Calculated properties

Within DFT-r2SCAN, a dilute Os solute in YSi2 (space group P6/mmm) is found to have a solution energy of Os of -1.64 eV, an osmium solution energy E_sol at saturation of -0.18 eV and a ΔV per Os atom of -0.2 Å3.
Within DFT-r2SCAN, Os at infinite dilution in In₃Zr₇N₂ (space group Cmmm) is found to have a solution energy of Os of -0.72 eV, an osmium solution energy E_sol at saturation of 0.33 eV and a ΔV per Os atom of -4.9 Å3.
Os at infinite dilution in Hf₄N₅ (space group I4/m) was studied in DFT-r2SCAN, where its solution energy of Os equals 2.63 eV, its osmium solution energy E_sol at saturation equals 2.63 eV and its ΔV per Os atom equals -3.6 Å3.
Within DFT-r2SCAN, a dilute Os solute in FeCo2B (space group Pnma) is found to have a solution energy of Os of 0.28 eV, an osmium solution energy E_sol at saturation of 0.28 eV and a ΔV per Os atom of 3.4 Å3.
Within DFT-r2SCAN, Os at infinite dilution in MnP-type nickel monosilicide is found to have a solution energy of Os of -0.49 eV, an osmium solution energy E_sol at saturation of 0.53 eV and a ΔV per Os atom of 5.7 Å3.
Os at infinite dilution in Nb₅B₆ (space group Cmmm) was studied in DFT-r2SCAN, where its solution energy of Os equals 0.99 eV, its osmium solution energy E_sol at saturation equals 1.06 eV and its ΔV per Os atom equals -4.0 Å3.
A dilute Os solute in MgHf5N6 (space group C2/m) was studied in DFT-r2SCAN, where its solution energy of Os equals 3.38 eV, its osmium solution energy E_sol at saturation equals 3.38 eV and its ΔV per Os atom equals -3.4 Å3.
Within DFT-r2SCAN, Os at infinite dilution in ZrHf₄N₅ (space group I4/m) is found to have a solution energy of Os of 3.58 eV, an osmium solution energy E_sol at saturation of 3.58 eV and a ΔV per Os atom of -3.8 Å3.